formula & case & functional & remark & net s spin on the atom (in its PAW sphere) [electrons] & net p spin on the atom (in its PAW sphere) [electrons] & net d spin on the atom (in its PAW sphere) [electrons] \\
\hline
amorphous mixed oxide of indium, gallium and zinc in the atomic proportions 1:1:2 & In atom (neighbours O at 2.13, 2.16, 2.18 and 2.24 Å; nearest metal Zn at 3.23 Å; 1.96 Å from the defect) with the most spin in its sphere at an O vacancy (charge +1; the missing O was bonded to 2 In and 2 Zn; nearest metals Zn at 1.9 Å, In at 2.0 Å, In at 2.5 Å, Zn at 3.0 Å and Ga at 3.4 Å) & LAK on r2SCAN geometries & a learned potential made the glass; this form is never the stable one in HSE06 & 0.106 & 0.083 & 0.006 \\
amorphous mixed oxide of indium, gallium and zinc in the atomic proportions 3:1:1 & In atom (neighbours O at 2.09, 2.11, 2.13 and 2.13 Å; nearest metal Ga at 3.39 Å; 2.12 Å from the defect) at an O vacancy (charge +1; the missing O was bonded to 3 In; nearest metals In at 2.1 Å, In at 2.1 Å, In at 2.1 Å, Ga at 3.5 Å and In at 3.8 Å) & DFT (r2SCAN) & a learned potential made the glass; this form is never the stable one in HSE06 & 0.018 & 0.018 & 0.008 \\
amorphous indium-gallium oxide (1:5 In:Ga) & Ga atom (neighbours O at 1.88, 1.90, 1.98, 1.98 and 2.01 Å; nearest metal Ga at 2.88 Å; 4.74 Å from the defect) at an O vacancy holding one H (charge 0; as H on metal; the missing O was bonded to 3 Ga; nearest metals Ga at 1.9 Å, Ga at 1.9 Å, Ga at 2.0 Å, Ga at 3.1 Å and Ga at 3.6 Å) & HSE06 on r2SCAN geometries & a learned potential made the glass; this form is never the stable one in HSE06 & 0.002 & 0.001 & 0.000 \\
amorphous mixed oxide of indium, gallium and zinc in the atomic proportions 5:1:3 & In atom (neighbours O at 2.01, 2.06, 2.23 and 2.25 Å; nearest metal Zn at 3.15 Å; 2.1 Å from the defect) at an O vacancy (charge +1; the missing O was bonded to 3 In and 1 Zn; nearest metals In at 1.9 Å, In at 2.1 Å, In at 2.7 Å, Zn at 2.7 Å and In at 3.6 Å) & HSE06 on r2SCAN geometries & a learned potential made the glass; it may ionize in a larger cell; this form is never the stable one in HSE06 & 0.019 & 0.026 & 0.012 \\